Calculations on a free-standing HfO2 slab (parent phase: polar orthorhombic Pca21, orientation: (101), cation layers: 6) (polar axis along c, 3 H2O adsorbed on each surface and 1 H⁺ transferred from the positive to the negative surface per 36 Å² cell) with r2SCAN+rVV10 (remark: not checked against measurements) yield a bond length averaged over cation layer 1 counting inward from the face toward which the polarization points of 2.095 Å, a bond length averaged over cation layer 2 counting inward from the face toward which the polarization points of 2.159 Å, a bond length averaged over cation layer 3 counting inward from the face toward which the polarization points of 2.130 Å, a bond length averaged over cation layer 4 counting inward from the face toward which the polarization points of 2.133 Å, a bond length averaged over cation layer 5 counting inward from the face toward which the polarization points of 2.135 Å and a bond length averaged over cation layer 6 counting inward from the face toward which the polarization points of 2.131 Å.

Calculations on an M-phase (P21/c) ZrO2 (100) film with 2 layers of metal ions and vacuum on both sides (clean slab) with r2SCAN+rVV10 (remark: not checked against measurements) yield a layer-averaged bond length for cation layer 1 (layer 1 outermost, both faces averaged) of 2.076 Å.

With r2SCAN+rVV10, we obtain for a free-standing Hf0.5Zr0.5O2 slab (parent phase: polar orthorhombic Pca21, orientation: (110), cation layers: 8) (spontaneous polarization along c, Hf and Zr on alternating atomic planes, 2:1 F-for-O exchange, 2 O replaced per 37 Å² of each surface) (remark: not checked against measurements) a layer-averaged bond length for cation layer 1 (layer 1 outermost, both faces averaged) of 2.053 Å, a layer-averaged bond length for cation layer 2 (layer 1 outermost, both faces averaged) of 2.120 Å, a layer-averaged bond length for cation layer 3 (layer 1 outermost, both faces averaged) of 2.134 Å and a layer-averaged bond length for cation layer 4 (layer 1 outermost, both faces averaged) of 2.134 Å.

Calculations on a freestanding (11-20)-oriented film of wurtzite ZnO (P63mc, 6 cation layers thick) (clean slab) with r2SCAN+rVV10 (remark: not checked against measurements) yield a layer-averaged bond length for cation layer 1 (layer 1 outermost, both faces averaged) of 1.889 Å, a layer-averaged bond length for cation layer 2 (layer 1 outermost, both faces averaged) of 1.966 Å and a layer-averaged bond length for cation layer 3 (layer 1 outermost, both faces averaged) of 1.973 Å.

With r2SCAN+rVV10, we obtain for a freestanding corundum-type Al2O3 (α phase, R-3c) nanosheet with (01-12) faces and a thickness of 5 cation layers (bare slab, Miller indices for a 4.8 × 4.8 × 13.0 Å cell) (remark: not checked against measurements) an average bond distance in metal layer 1 counting from the face with the higher vacuum energy of 1.785 Å, an average bond distance in metal layer 2 counting from the face with the higher vacuum energy of 1.891 Å, an average bond distance in metal layer 3 counting from the face with the higher vacuum energy of 1.890 Å, an average bond distance in metal layer 4 counting from the face with the higher vacuum energy of 1.913 Å and an average bond distance in metal layer 5 counting from the face with the higher vacuum energy of 1.853 Å.

Calculations on a substrate-free SnO2 film (tetragonal rutile, P42/mnm) with (101) orientation and 6 layers of cations (bare slab subjected to a biaxial strain of -2%) with r2SCAN+rVV10 (remark: not checked against measurements) yield a layer-averaged bond length for cation layer 1 (layer 1 outermost, both faces averaged) of 2.032 Å, a layer-averaged bond length for cation layer 2 (layer 1 outermost, both faces averaged) of 2.046 Å and a layer-averaged bond length for cation layer 3 (layer 1 outermost, both faces averaged) of 2.048 Å.

With r2SCAN+rVV10, we obtain for a free-standing (110) film of 4 cation layers cut from rutile (P42/mnm) GeO2 (at -2% biaxial strain, bare) (remark: not checked against measurements) a layer-averaged bond length for cation layer 1 (layer 1 outermost, both faces averaged) of 1.850 Å and a layer-averaged bond length for cation layer 2 (layer 1 outermost, both faces averaged) of 1.865 Å.

Calculations on the 4-cation-layer unsupported (101) slab of anatase TiO2 (space group I41/amd) (bare slab subjected to a biaxial strain of -2%) with r2SCAN+rVV10 (remark: not checked against measurements) yield a layer-averaged bond length for cation layer 1 (layer 1 outermost, both faces averaged) of 1.905 Å and a layer-averaged bond length for cation layer 2 (layer 1 outermost, both faces averaged) of 1.927 Å.

With r2SCAN+rVV10, we obtain for a freestanding (110)-oriented film of rocksalt MgO (Fm-3m, 10 cation layers thick) (2×2 cell, with 1 × (O replaced by 2 F) on each face per 50 Å² cell) (remark: not checked against measurements) a layer-averaged bond length for cation layer 1 (layer 1 outermost, both faces averaged) of 2.001 Å, a layer-averaged bond length for cation layer 2 (layer 1 outermost, both faces averaged) of 2.069 Å, a layer-averaged bond length for cation layer 3 (layer 1 outermost, both faces averaged) of 2.097 Å, a layer-averaged bond length for cation layer 4 (layer 1 outermost, both faces averaged) of 2.092 Å and a layer-averaged bond length for cation layer 5 (layer 1 outermost, both faces averaged) of 2.094 Å.